First-principles data

r²SCAN+rVV10 gives YBi₂ (space group Cmce) an electronic DOS in a window of about ±0.4 eV centered on the Fermi energy of 0.356 states/eV per atom. r2SCAN meta-GGA predicts that TiV4Si3 (space group I4/mcm) (remark: doubtful: the average over energy may be far from the value at the Fermi level itself, and can even change the other way) has an electronic DOS in a window of about ±0.4 eV centered on the Fermi energy of 0.764 states/eV per atom.